[DFT (PBE)] TiGe2O6 [C2] (remark: doubtful: it includes the strain energy of another functional's geometry): energy of mixing from TiO2 and GeO2 in the P3221 structure = -4.049 meV/atom
[PBE0] Ti2GeO6 [C2] (remark: doubtful: it includes the strain energy of another functional's geometry): energy of mixing from TiO2 and GeO2 in the P3221 structure = 3.291 meV/atom